Simulation summary

GaAuMg2Se4 (space group I-42m, #121) by MS1 (remark: doubtful) => hole effective mass mh* harmonically averaged over directions 0.601 m_e
In4Sr (space group I4/mmm, #139), on the lattice of KIn4 by HSE06 hybrid DFT => DOS within ~0.2 eV of EF 0.255 states/eV per atom
NBrCl (space group P-1, #2), +1.6% biaxial strain in the (100) plane by evGW@r2SCAN => computed electronic band gap 5.49 eV
Ru3WTa2 (space group Amm2, #38) by DFT (PBEsol) => bulk modulus K 278 GPa
SrPdO3 (space group P63mc) by DFT (PBEsol) => lowest zone-centre optic mode frequency (negative when imaginary) -119.5 cm-1, one-third of the trace of the high-frequency dielectric tensor 5.672, long-wavelength refractive index n∞ averaged over polarisation directions 2.382
RbTe (space group Pbam, #55), on the lattice of CsTe by r2SCAN meta-GGA => ⟨dNN⟩ 3.307 Å, mean distance d_avg of the 11 nearest atoms from the Rb site 4.017 Å
ZnLaSn (space group P4/nmm) by DFT (PBEsol) => basal-plane ρλ 17.02 10⁻¹⁶ Ω m², ρλ along the c-axis 29.48 10⁻¹⁶ Ω m², Voigt-Reuss-Hill Poisson ratio ν_VRH 0.302, polycrystalline P-wave velocity 3.792 km/s, polycrystalline transverse sound velocity 2.019 km/s, elastic-constant Debye temperature TD 229.4 K
PbSn8Si (space group I-4, #82) by PET-OMAD-S (machine-learned potential) => lowest zone-centre optic mode frequency (negative when imaginary) 40.66 cm-1
CuAgSe4O10 (space group P-1) by SevenNet-0+D3(BJ) (machine-learned potential) => G_VRH 7.83 GPa, E_Hill 20.25 GPa, highest Γ-point phonon frequency of the simulation cell 740.4 cm-1, energy of mixing ΔE_mix (reference states: AgSe2O5 and CuSe2O5, both in space group C2/c) 0.540 meV per atom, Voigt-Reuss-Hill Poisson ratio ν_VRH 0.293
Sr2Zn2In2GaPb3 (space group C2) by DFT (PBEsol) => computed electronic band gap 0.00 eV
chalcopyrite AlGaAs2 (space group I-42d, #122) by mBEEF => ΔE (vs. P-4m2 phase) 1.38 meV per atom
Ga6P5As (space group Pmm2, #25) by DFT (PBEsol) => mean atomic volume 20.5 Å^3/atom
Mo2VSiC4 (space group P3m1, #156) by LDA+SOC (remark: doubtful: it includes the strain energy of another functional's geometry) => formation energy from the elements 0.31 eV per atom
Zr5S2Se6Te2 (space group P3m1, #156) by rVV10 (remark: without LO-TO splitting) => highest-frequency Γ mode without LO–TO splitting 298 cm-1
Hf4GeC3 (space group Pm-3m, #221) by DFT (PBEsol) => formation energy from the elements -0.54 eV per atom
CrHf4 (space group I4/m, #87) by DFT (PBEsol) => formation energy from the elements 0.09 eV per atom
Au2La4O (space group I4/mmm, #139) by DFT (PBEsol) => mass per unit volume 8.800 g/cc, ⟨dNN⟩ 2.652 Å, a-axis lattice constant 4.905 Å, lattice parameter c 15.14 Å, mean distance d_avg of the 5 nearest atoms from the Au site 3.086 Å
Al4Ir5Ta (space group P4/mmm, #123) by HSE12+SOC => computed electronic band gap 0.00 eV
HfCo2Si2 (space group I4/mmm, #139) by HISS => computed electronic band gap 0.00 eV
Ga2Si (space group C2/m, #12) by DFT (PBEsol) => mean atomic volume 16.8 Å^3/atom
Ta5Mo (space group C2/m) by DFT (PBEsol) (remark: without LO-TO splitting) => highest-frequency Γ mode without LO–TO splitting 206 cm-1
AlN (space group Fm-3m), -2% biaxial strain in the (110) plane by MEAM (force field) => strain energy 15.52 meV per atom, mean in-plane stress (negative in compression) -15.30 GPa
MnK2Cl4Br2 (space group I4/mmm, #139) by DFT-LDA => net spin moment 0.33 μ_B/atom
Al2CuSe3I (space group Cm, #8), at 4 GPa by r2SCAN meta-GGA => mean atomic volume 23.5 Å^3/atom